First-principles data

We ran optB88-vdW//r2SCAN+rVV10 on the reaction [C8H10O2Si]H* + RuO4 → [C8H10O2Si]ORuO2(OH)* at a full inhibitor layer of trimethoxy(phenyl)silane (bound by SiPh(OMe)3 + H* → SiC8H11O2* + CH4O; 2.1 per nm²) on amorphous SiO2 with 4.1 OH/nm² (1.45 nm² cell) (remark: not checked against measurements; one patch of a glass that a learned potential made; the slab has a lower form) and found that its energy of the transition state with respect to the separated reactants is 0.23 eV, its activation barrier relative to the adsorbed state is 0.82 eV and its reaction energy to the adsorbed products, relative to the separated reactants is -1.40 eV.

We ran rev-vdW-DF2//r2SCAN+rVV10 on the reaction Hf(OiPr)4 → C12H27HfO4* + H* (by C-H scission; Hf(OiPr)4 = tetraisopropoxohafnium) at a full inhibitor layer of aniline (bound by aniline → C6H6N* + ½ H2; 5.4 per nm²) on bare Cu(111) (1.48 nm² cell) (remark: not checked against measurements; a higher saddle may lie on the way; a surface atom is drawn up, over an unknown barrier; an unconfirmed saddle; the inhibitors move aside, over an unknown barrier) and found that its energy of the transition state with respect to the separated reactants is 1.83 eV, its activation barrier relative to the adsorbed state is 2.56 eV and its ΔETS = ETS(with inhibitor) − ETS(without inhibitor), best site on each surface is 2.23 eV.